First-principles data

Calculations on reacted SiH2Cl2 (split into Cl2H2OSi (with OH from the slab, with no bond to the surface) and H (on Ge)) on (OH + H)/Ge(100)-(2×1) (one pair per dimer, all OH on one side of the row) (coverage 0.78 per nm²) with r2SCAN on r2SCAN+rVV10 geometries (remark: other products may be lower) yield an adsorbate-induced vacuum level shift relative to the adsorbate-free surface of 0.03 eV.
Calculations on reacted HBr (split into Br (on Ga) and H (on O)) on hydroxylated β-Ga$_2$O$_3$(010) (5.8 terminal OH/nm², 5.8 bridging OH/nm²) (coverage 0.73 per nm²) with r2SCAN on r2SCAN+rVV10 geometries (remark: other products may be lower) yield an adsorbate-induced vacuum level shift relative to the adsorbate-free surface of 0.36 eV.
With r2SCAN on r2SCAN+rVV10 geometries, we obtain for intact adsorbed Mo(NtBu)2(NMe2)2 on α-cristobalite SiO$_2$(101) slab with single (Q3) silanols at a coverage of 4.9 nm⁻² (coverage 0.61 per nm²) an adsorbate-induced vacuum level shift relative to the adsorbate-free surface of -1.13 eV.
With r2SCAN on r2SCAN+rVV10 geometries, we obtain for intact adsorbed AlMe2Cl on monoclinic HfO$_2$($\bar{1}$11) fluorinated to 18.3 F atoms/nm² (coverage 0.76 per nm²) (remark: the surface is metastable, as it has a lower form; a bond of the surface opens) an adsorbate-induced vacuum level shift relative to the adsorbate-free surface of -0.01 eV.